First-principles data

## TaSi [Pnma], +1% uniaxial strain along [001], other dimensions held
HSE06 results
calculated bandgap energy: 0.00 eV

## Hf2SSeTe2 [No. 156]
HSE06+D3(BJ) results
calculated bandgap energy: 0.00 eV

## CaGaN [No. 123]
r2SCAN results
product of resistivity and electron mean free path in the ab plane: 17.35 10⁻¹⁶ Ω m²
product of resistivity and electron mean free path along the c direction: 12.67 10⁻¹⁶ Ω m²

## Cu5Ga [Cmmm], -1% biaxial strain in the (001) plane
rVV10 results
electronic DOS in a window of about ±0.2 eV centered on the Fermi energy: 0.306 states/eV per atom

## Ruddlesden-Popper K3Zn2F7, biaxially strained by +2.4% in the (100) plane
PBEsol results
strain energy: 5.416 meV/atom
direction-averaged in-plane stress σip (positive for tension): 2.362 GPa

## RbNaTe [No. 129]
PBEsol+D3 results
softest optical mode frequency at q = 0 (negative if unstable): 50.32 1/cm

## SrCaCdGa [No. 216]
HSE06 results
softest optical mode frequency at q = 0 (negative if unstable): 61.50 1/cm

## Nb3Zn [Pm-3m], on the lattice of Zr3Zn
PBEsol+DMFT results
highest long-lived on-site d-electron moment in the paramagnetic (PM) phase: 0.264 Bohr magnetons
maximum equal-time d-shell moment: 1.800 Bohr magnetons
quasiparticle mass enhancement: 1.211

## La3YO6 [No. 8]
r2SCAN+rVV10 results
enthalpy of mixing ΔH_mix from the C2/m end members Y2O3 and La2O3: 19.91 meV/atom

## ordered ZrIn0.5Al0.5 [No. 119]
r2SCAN results
formation energy: -0.40 eV atom⁻¹

## SnPtS3Se [No. 8]
optB86b-vdW results
calculated direct gap Eg,dir: 1.114 eV

## TiAuZnAl [No. 47]
MS2 results
electronic DOS in a window of about ±0.2 eV centered on the Fermi energy: 0.532 states/eV per atom
Fermi-surface average of vF: 4.684 10⁵ m/s

## Cd3Zn2STe4 [No. 8]
Stillinger-Weber (force field) results
arithmetic mean of the Voigt and Reuss shear moduli: 22.50 GPa
Hill Young's modulus EH: 58.70 GPa
Poisson's ratio (Voigt–Reuss–Hill average): 0.305
polycrystalline longitudinal sound velocity: 3.764 km s⁻¹
polycrystalline shear wave velocity: 1.995 km s⁻¹
Debye temperature ΘD from the average sound velocity: 214.4 K

## Zr2C [No. 166]
AM05 results
volume: 16.8 Å^3/atom

## CoSiN2 [No. 194], cell parameters taken from CoCN2
MACE-MPA-0 (machine-learned potential) results
softest optical mode frequency at q = 0 (negative if unstable): -135.6 1/cm

## YZrP2 [No. 166]
PET-OMAD-S (machine-learned potential) results
volume: 19.7 Å^3/atom

## Zn2AlNO2 [Cmc21]
HSE06 results
volume: 11.4 Å^3/atom

## La4O [No. 221]
MACE-MPA-0 (machine-learned potential) results
softest optical mode frequency at q = 0 (negative if unstable): 70.13 1/cm

## SrMgPdGe2 [No. 119]
BLYP results
formation energy: -0.60 eV atom⁻¹

## In3P2As [Pmn21]
r2SCAN results
CBM effective mass: 0.05 m0

## CuSc2O [R3m], -3% biaxial strain in the (0001) plane
SevenNet-0 (machine-learned potential) results
strain energy: 16.98 meV/atom
direction-averaged in-plane stress σip (positive for tension): -7.327 GPa

## ZrTa3Ge2 [I4mm]
PET-MAD-S 1.6 (machine-learned potential) results
volume: 17.8 Å^3/atom

## MgO2 [No. 205], biaxially strained by -4.5% in the (001) plane
PBEsol+D3 results
volume: 8.9 Å^3/atom

## MnFeAuC [No. 10]
rev-vdW-DF2 results
remark: doubtful: it includes the strain energy of another functional's geometry
enthalpy of mixing ΔH_mix from the R-3m end members Mn2AuC and Fe2AuC: -6.423 meV/atom